Calculated properties

In1 N2 Ti3 (P63/mmc), neutral N vacancy (V_N), 48-atom cell, from the pure elements by PBEsol → E_form 3.78 eV
Rb1 Te1 (Pbam), Ca at the Rb position (Ca_Rb), 1 in 16 by SCAN+rVV10 → net magnetic moment of the simulation cell (spin only) 1 μ_B, highest spin magnetic moment among all atomic sites 0.118 μ_B
Au1 Hf1 N1 (Pmmn) by PET-OMat-S (machine-learned potential) (remark: doubtful; without LO-TO splitting) → ω_max(Γ) 649 cm-1
C1 N1 Ta1 Ti1 (R3m), O at the C position (O_C), 1 in 7 by PBEsol → density of states N(E) averaged over approximately E_F ± 0.4 eV 0.368 states/eV per atom
Hf1 Mn2 P2(100) (I4/mmm), 3.8 Å film by r²SCAN+rVV10 (remark: doubtful: it includes the strain energy of another functional's geometry) → surface formation energy 1.36 J/m2
Al1 Co5 (P-62m) by SevenNet-0 (machine-learned potential) (remark: without LO-TO splitting) → ω_max(Γ) 329 cm-1
Pd1 Ti2, (101) film, about 12 Å thick, with Bi for the outermost Ti by HSE06 → calculated bandgap energy 0.00 eV
Co1 Pd1 Sb2(10-10) (P-3m1), 10.3 Å film by r²SCAN+rVV10 → density of states N(E) averaged over approximately E_F ± 0.2 eV 0.492 states/eV per atom
Br3 Nb1 Se1 (P2/c), neutral Nb vacancy (V_Nb), 40-atom cell by PBEsol+DMFT → maximum dynamically screened moment of a d shell in the paramagnetic state 0.400 μ_B, maximum short-time (τ = 0) d-shell moment 1.637 μ_B
Hf2 Pd1 (Fd-3m), neutral N interstitial (N_i), 24-atom cell by PBEsol → density of states N(E) averaged over approximately E_F ± 0.4 eV 1.007 states/eV per atom
H2 Hf1 Se1 (R-3m) by LDA → calculated widest DOS gap near the Fermi level E_F 0.431 eV, calculated gap between the highest occupied and lowest unoccupied levels 0.431 eV
Si4 Ta3 (I4/mmm) by PBEsol → density of states N(E) averaged over approximately E_F ± 0.4 eV 0.433 states/eV per atom
Cu1 Sb1 Te1(100) (Pnma), 12.8 Å film by HSE06 → calculated bandgap energy 0.70 eV
Ge4 Hf1 N8 Si1 (R3m), neutral Ge vacancy (V_Ge) (4-fold site), 28-atom cell by HSE06 → calculated gap between the highest occupied and lowest unoccupied levels 0.000 eV
Al3 B5 N5 P3 (Cm), sheet, 1 layer by r²SCAN+D3(BJ) → CBM effective mass 0.62 m_e
Ruddlesden-Popper barium orthostannate(100) (I4/mmm), 6.2 Å film by HSE12 → calculated smallest valence-to-conduction band gap at the same k-point 3.796 eV